| Crystal | Space group | Case | Theory | Remark | Result |
|---|---|---|---|---|---|
| TiRh5As | P4/mmm | substitutional Ir on the Rh site (11-fold site), site fraction 1/20 | DFT (r2SCAN) | - | lattice parameter a 3.903 Å; lattice parameter c 6.734 Å; average distance from the dopant site to its 11 nearest neighbors 2.703 Å; volume change per atom 0.154 % |
| Y6As2SbBi3 | P-1 | - | DFT (r2SCAN) | - | lattice parameter a 4.326 Å; length of lattice vector b 8.706 Å; lattice parameter c 9.711 Å |
| Sr3CoPtO6 | R-3c | Ga substituting for Pt, 1 in 4 | DFT (r2SCAN) | - | lattice parameter a 9.597 Å; lattice parameter c 11.11 Å; average distance from the dopant site to its 6 nearest neighbors 2.001 Å; volume change per atom -0.797 % |
| Ca2Rh4Sn3Sb | C222 | - | DFT (r2SCAN) | - | lattice parameter a 6.344 Å; length of lattice vector b 6.345 Å; lattice parameter c 10.61 Å |
| In3Ga2AlSb6 | P-4m2 | substitutional Sn on the Ga site, site fraction 1/4 | DFT (r2SCAN) | - | lattice parameter a 4.542 Å; lattice parameter c 19.18 Å; average distance from the dopant site to its 4 nearest neighbors 2.877 Å; volume change per atom 2.958 % |
| olivine CoPO4 | - | - | DFT (r2SCAN) | not the ground state | lattice parameter a 9.564 Å; length of lattice vector b 5.844 Å; lattice parameter c 4.826 Å |
| Ti7Co3 | P63mc | - | DFT (r2SCAN) | - | lattice parameter a 8.195 Å; lattice parameter c 5.219 Å |
| C3N2H4I | C2/m | - | HSE06+D3 | - | lattice parameter a 13.79 Å; length of lattice vector b 7.493 Å; lattice parameter c 5.225 Å; crystal density 2.531 g/cm3; average nearest-neighbour interatomic distance 1.256 Å; cell angle beta (conventional cell) 108.6 degrees |